Calculated properties

According to transition-state theory on HSE06-D3(BJ)//r2SCAN+rVV10, the reaction O-H* + TiBr4 → O-TiBr3* + HBr on methylated amorphous SiO2 (a model of SiOCH), with 2.8 Si-CH3 and 1.4 OH per nm² (1.45 nm² cell, gas at 10 Pa) (remark: not checked against measurements; one patch of a glass that a learned potential made; the slab may have a lower form) has an Arrhenius activation energy of the gaseous product's desorption step, 250 °C of 0.30 eV and a decadic logarithm of the rate constant for release of the gaseous product from the surface in s⁻¹ at 250 °C of 11.0. At the r2SCAN on r2SCAN+rVV10 geometries level, a B atom (in BCl2; bonded to 2 Cl, and to Si of the surface) of the adsorbed product of the step Si-H* + BCl3 → Si-BCl2* + HCl on H-terminated Si(100)-(2×1) (one H per dimer atom) (coverage = 0.85/nm2) (remark: the product may have lower forms; less sure, as electrons probably drifted into a level that the hole pulls down) shows a net Bader charge of the core-ionized boron atom, core-hole charge included of -0.17 e and a ΔN_Bader of the adsorbate (core-hole state minus ground state, overestimates charge transfer) of 0.74. According to harmonic transition-state theory on optB88-vdW//rev-vdW-DF2, the dissociation of CuO(acac)* into Cu(acac)* and O* on Cu(111) (acac: acetylacetonate) (remark: the same calculation in rev-vdW-DF2 missed its lab check on barriers; the saddle has no imaginary mode on a rigid slab) has a log10 k_f(200 °C) in s⁻¹ of 8.5, a log10 k_f(300 °C) in s⁻¹ of 9.3, a log10 k_f(400 °C) in s⁻¹ of 9.9 and a log10 of the reverse reaction rate per site in s⁻¹ at unit coverages and 300 °C of 10.9. At the r2SCAN ΔSCF on r2SCAN+rVV10 geometries level, an F atom (in F4HOW; bonded to W; accepting an H bond from O; one of 4 alike) of the adsorbed product of the step O-WF5* + H2O → O-WF4(OH)* + HF (earlier: WF6 binds at O-H and loses F as HF) on a-InGaZnO4 functionalized with OH at 6.9 groups/nm² (coverage = 0.86/nm2) (remark: its lab check passed, but had no case like this; one small patch, and a learned potential made the glass; the surface is metastable, as it has a lower form; the product may have lower forms) shows a F 1s binding energy (referenced to the vacuum level of the adsorbate-free surface, calibrated to one measured line) of 689.88 eV. At the r²SCAN level, the vanadium adatom on the aluminum-terminated (101) face of D022-type Al3V (most stable bulk-truncated termination) (remark: not checked against measurements; its lowest form is V on Al's site plus Al adatom; uses lower magnetic states in which it wasn't relaxed; this ideal face wouldn't be stable in equilibrium) shows a Vineyard attempt frequency along [010] of 7.0 THz and a size of the imaginary frequency along the reaction coordinate at the transition state, migration along [010] of 2.3 THz. According to r2SCAN+rVV10//rev-vdW-DF2, the reaction cyclo[C(C)CCHCHCHCH]* → CCHCHCHCHCC* on Mo(110) (remark: not checked against measurements) has a reaction energy at infinite separation of the adsorbed species of -0.86 eV. According to rev-vdW-DF2//r2SCAN+rVV10, the reaction [C5H14NSi]* + HfCl4 → Cl* + [C5H14NSi]HfCl3* at a full inhibitor layer of (dimethylamino)trimethylsilane (bound by SiMe3(NMe2) → SiC5H14N* + ½ H2; 1.9 per nm²) on bare ruthenium(0001) (A = 1.57 nm² per cell) (remark: not checked against measurements) has a transition-state energy relative to the separated reactants of 0.85 eV, a ΔE‡ (from the adsorbed state) of 1.20 eV and a reaction energy with the products still adsorbed, referenced to the separated reactants of 0.20 eV. According to PBEsol on r2SCAN geometries, As_N at the ISF on the (111) plane in BN (No. 216) (charge state 0) (remark: not checked against measurements) has a segregation energy at the site closest to the fault plane (negative = bound) of -0.242 eV. According to RPBE//rev-vdW-DF2, SiBr2Cl2/C49-TiSi2(021) (Si-terminated, a < c < b) (remark: the same calculation in rev-vdW-DF2 missed its lab check) has an adsorbate binding energy (negative = attractive) of 0.22 eV and a formation energy referenced to gas-phase HCl, SiH4, HBr and H2 of -2.46 eV. At the TASK level, ZrCo2Si2 (No. 139) (remark: not checked against measurements) shows a combined area of the spin-up and spin-down Fermi surfaces of 23.8 Å⁻², an average carrier speed at the Fermi level of 5.43 ×10⁵ m/s and a density of states at the Fermi level of 0.394 states/(eV atom). According to r2SCAN+rVV10, the reaction HfCl4 → HfCl3* + Cl* (dissociative adsorption) on adsorbate-free amorphous Al2O3 (in-plane supercell area of 1.11 nm²) (remark: one patch of a glass that a learned potential made) has a saddle-point distance R(Hf···O) of the bond formed in the reaction of 2.19 Å, a saddle-point distance R(Cl···Al) of the bond formed in the reaction of 2.24 Å and a saddle-point distance R(Hf···Cl) of the bond broken in the reaction of 2.81 Å. According to binary-encounter-Bethe (BEB) theory on Hartree-Fock orbitals with an ωB97M-V threshold, gaseous Ti(NEtMe)4 (name: tetrakis(ethylmethylamido)titanium) (remark: not checked against measurements; Hartree-Fock's electronic state may differ from DFT's) has a k_ion (Maxwellian electrons, k_BT = 2 eV) of 1.7e-15 m³/s, a k_ion (Maxwellian electrons, k_BT = 3 eV) of 1.1e-14 m³/s, a k_ion (Maxwellian electrons, k_BT = 5 eV) of 6e-14 m³/s and a k_ion (Maxwellian electrons, k_BT = 10 eV) of 3.1e-13 m³/s.